First-principles data

otherwise hydrogen-covered silicon (110) face, band of the Si-H stretch of SiH bonded to three Si (one mode per cell) at the reacting site after the step SiH3* → SiH* + H2(g) (at two bonded surface atoms (Ge-SiH3 and Ge-H)), supercell cross-section 1.3 nm² by rev-vdW-DF2 (remark: not checked against measurements; the product may have lower forms) => per-cell infrared absorption intensity for light polarized normal to the surface 4.9 km/mol
a-SiO2 with 4.1 surface OH sites per nm², band of the torsion of OH bonded to Si (one mode per cell) at the reacting site before the step O-H* + O-Hf(NEtMe)3* → (O)2Hf(NEtMe)2* + HNEtMe (earlier: Hf(NEtMe)4 binds at O-H and loses NEtMe as HNEtMe), supercell cross-section 1.5 nm² by r2SCAN+rVV10 (remark: not checked against measurements; one small patch, and a learned potential made the glass) => per-cell infrared absorption intensity for light polarized normal to the surface 1.2 km/mol